compound & symmetry & system & theory & remark & result \\
\hline
zinc-blende GaAs & F-43m & gold interstitial defect (Au_{i}), most stable configuration of each charge state & DD-r2SCAN & - & P_min (q = +1, E_F at VBM), lowest principal value of the elastic dipole tensor P_ij (P > 0 for expansion) 9.3 eV; intermediate principal value of the force dipole tensor (elastic dipole, positive for dilation of the crystal) in the +1 charge state, E_F at the valence band top 11.4 eV; largest elastic dipole eigenvalue at charge +1, Fermi energy at the valence-band maximum (positive if the lattice expands) 11.4 eV \\
anatase TiO2 & - & copper interstitial defect (Cu_{i}), in the lowest-energy configuration along its migration path & DFT (r2SCAN) & not checked against measurements & P_min (q = +1, E_F at VBM), lowest principal value of the elastic dipole tensor P_ij (P > 0 for expansion) 7.6 eV; intermediate principal value of the force dipole tensor (elastic dipole, positive for dilation of the crystal) in the +1 charge state, E_F at the valence band top 9.4 eV; largest elastic dipole eigenvalue at charge +1, Fermi energy at the valence-band maximum (positive if the lattice expands) 9.4 eV \\
C & Fd-3m & S on C's site next to S on C's site, in its lowest form at each charge & DD-r2SCAN & - & P_min (q = +2, E_F at VBM), lowest principal value of the elastic dipole tensor P_ij (P > 0 for expansion) 48.0 eV; intermediate principal value of the force dipole tensor (elastic dipole, positive for dilation of the crystal) in the +2 charge state, E_F at the valence band top 48.0 eV; largest elastic dipole eigenvalue at charge +2, Fermi energy at the valence-band maximum (positive if the lattice expands) 58.5 eV \\
CuAu-I ordered In0.5Ga0.5As & - & beryllium–sulfur complex (Be_{Ga}–S_{As}), chemically ordered alloy, most stable configuration at every charge state & DFT (r2SCAN) & not checked against measurements & minimum principal component of the elastic dipole tensor for q = 0 (positive = expansive) -7.4 eV; intermediate eigenvalue of the elastic dipole tensor in charge state 0 (positive for lattice expansion) -7.0 eV; largest principal value of the elastic dipole tensor in charge state 0 (positive for lattice expansion) -6.4 eV \\
wurtzite ZnO & P63mc & Ag on Zn's site next to interstitial Li, in its lowest form at each charge & hybrid DFT (HSE06) & not checked against measurements & P_min (q = +1, E_F at VBM), lowest principal value of the elastic dipole tensor P_ij (P > 0 for expansion) 7.9 eV; intermediate principal value of the force dipole tensor (elastic dipole, positive for dilation of the crystal) in the +1 charge state, E_F at the valence band top 11.5 eV; largest elastic dipole eigenvalue at charge +1, Fermi energy at the valence-band maximum (positive if the lattice expands) 13.4 eV \\
α-quartz SiO2 & P3221 & aluminum–fluorine complex (Al_{Si}–F_{O}), most stable configuration of each charge state & HSEsol & the pair may not be bound; not checked against measurements & P_min (q = -2, E_F at VBM), lowest principal value of the elastic dipole tensor P_ij (P > 0 for expansion) -2.9 eV; intermediate principal value of the force dipole tensor (elastic dipole, positive for dilation of the crystal) in the -2 charge state, E_F at the valence band top 3.0 eV; largest elastic dipole eigenvalue at charge -2, Fermi energy at the valence-band maximum (positive if the lattice expands) 6.2 eV \\
monoclinic ZrO2 & P21/c & Nb on Zr's site next to a vacancy of Zr, in its lowest form at each charge & DFT (r2SCAN) & not checked against measurements & P_min (q = -3, E_F at VBM), lowest principal value of the elastic dipole tensor P_ij (P > 0 for expansion) -2.7 eV; intermediate principal value of the force dipole tensor (elastic dipole, positive for dilation of the crystal) in the -3 charge state, E_F at the valence band top 0.0 eV; largest elastic dipole eigenvalue at charge -3, Fermi energy at the valence-band maximum (positive if the lattice expands) 12.6 eV \\
rock-salt TaC & Fm-3m & S on Ta's site & RPBE & not checked against measurements & minimum principal component of the elastic dipole tensor (positive = expansive) -1.1 eV; P_2, elastic dipole tensor eigenvalue with P_1 ≤ P_2 ≤ P_3 (positive for expansion) -1.1 eV; highest principal component of the elastic dipole tensor, P_max (positive for expansion of the host) 2.5 eV \\
rutile SnO2 & P42/mnm & sulfur at the oxygen position (S_{O}), most stable configuration of each charge state & DD-r2SCAN & not checked against measurements & minimum principal component of the elastic dipole tensor for q = 0 (positive = expansive) 5.3 eV; intermediate eigenvalue of the elastic dipole tensor in charge state 0 (positive for lattice expansion) 19.3 eV; largest principal value of the elastic dipole tensor in charge state 0 (positive for lattice expansion) 30.2 eV \\
α-Al2O3 & R-3c & Y on Al's site next to a vacancy of O, in its lowest form at each charge & hybrid DFT (HSE06) & the supercell may bias an open shell's anisotropy; not checked against measurements & P_min (q = +1, E_F at VBM), lowest principal value of the elastic dipole tensor P_ij (P > 0 for expansion) 12.3 eV; intermediate principal value of the force dipole tensor (elastic dipole, positive for dilation of the crystal) in the +1 charge state, E_F at the valence band top 15.7 eV; largest elastic dipole eigenvalue at charge +1, Fermi energy at the valence-band maximum (positive if the lattice expands) 18.2 eV \\
ordered Hf0.5Zr0.5O2 & Pc & aluminum–silicon complex (Al_{Hf}–Si_{Hf}), chemically ordered alloy, most stable configuration at every charge state & hybrid DFT (HSE06) & not checked against measurements & P_min (q = -1, E_F at VBM), lowest principal value of the elastic dipole tensor P_ij (P > 0 for expansion) -12.7 eV; intermediate principal value of the force dipole tensor (elastic dipole, positive for dilation of the crystal) in the -1 charge state, E_F at the valence band top 5.5 eV; largest elastic dipole eigenvalue at charge -1, Fermi energy at the valence-band maximum (positive if the lattice expands) 12.4 eV \\
bixbyite In2O3 & - & zinc–fluorine complex (Zn_{In}–F_{i}), most stable configuration of each charge state & DFT (r2SCAN) & the pair may not be bound; not checked against measurements & P_min (q = -2, E_F at VBM), lowest principal value of the elastic dipole tensor P_ij (P > 0 for expansion) 1.0 eV; intermediate principal value of the force dipole tensor (elastic dipole, positive for dilation of the crystal) in the -2 charge state, E_F at the valence band top 4.2 eV; largest elastic dipole eigenvalue at charge -2, Fermi energy at the valence-band maximum (positive if the lattice expands) 5.5 eV \\
wurtzite GaN & - & iron–phosphorus complex (Fe_{Ga}–P_{N}), most stable configuration of each charge state & hybrid DFT (HSE06) & not checked against measurements & P_min (q = -1, E_F at VBM), lowest principal value of the elastic dipole tensor P_ij (P > 0 for expansion) 19.1 eV; intermediate principal value of the force dipole tensor (elastic dipole, positive for dilation of the crystal) in the -1 charge state, E_F at the valence band top 20.0 eV; largest elastic dipole eigenvalue at charge -1, Fermi energy at the valence-band maximum (positive if the lattice expands) 20.3 eV \\
rutile GeO2 & P42/mnm & Tc on Ge's site, in its lowest form at each charge & DD-r2SCAN & the supercell may bias an open shell's anisotropy; not checked against measurements & minimum principal component of the elastic dipole tensor for q = 0 (positive = expansive) 7.4 eV; intermediate eigenvalue of the elastic dipole tensor in charge state 0 (positive for lattice expansion) 10.8 eV; largest principal value of the elastic dipole tensor in charge state 0 (positive for lattice expansion) 15.1 eV \\
monoclinic HfO2 & P21/c & Sn on Hf's site next to Y on Hf's site, in its lowest form at each charge & hybrid DFT (HSE06) & not checked against measurements & P_min (q = -1, E_F at VBM), lowest principal value of the elastic dipole tensor P_ij (P > 0 for expansion) 5.4 eV; intermediate principal value of the force dipole tensor (elastic dipole, positive for dilation of the crystal) in the -1 charge state, E_F at the valence band top 8.3 eV; largest elastic dipole eigenvalue at charge -1, Fermi energy at the valence-band maximum (positive if the lattice expands) 16.8 eV \\
tetragonal HfSiO4 & I41/amd & aluminum–boron complex (Al_{Si}–B_{Si}), most stable configuration of each charge state & DD-r2SCAN & the supercell may bias an open shell's anisotropy; not checked against measurements & P_min (q = -1, E_F at VBM), lowest principal value of the elastic dipole tensor P_ij (P > 0 for expansion) -4.3 eV; intermediate principal value of the force dipole tensor (elastic dipole, positive for dilation of the crystal) in the -1 charge state, E_F at the valence band top -0.8 eV; largest elastic dipole eigenvalue at charge -1, Fermi energy at the valence-band maximum (positive if the lattice expands) 3.4 eV \\